DFT results

r²SCAN predicts that Ga3As2Sb [C2221] (remark: doubtful: it includes the strain energy of another functional's geometry) has a ΔE relative to the I-4m2 configuration of -7.286 meV per atom.